When carbon interstitial close to the amorphous Al2O3/amorphous InGaZn4O7 interface (located 1.8 Å inside the amorphous InGaZn4O7 layer from interface 1, coordinated by 3 O at charge +4 and by 1 O + 2 Zn at charge 0) is calculated with hybrid DFT (HSE06) (remark: one site in one model; one charge is only metastable; the glass itself may hold the carrier; a lower electronic state wasn't relaxed; this method missed its lab check), the vertical level above valence band of amorphous InGaZn4O7 (charge 0 to +1) is 1.62 eV, the relaxation energy after the vertical transition (charge 0 to +1) is 1.21 eV and the mass-weighted displacement ΔQ between the charge states (+1/0) is 3.9 amu^½ Å.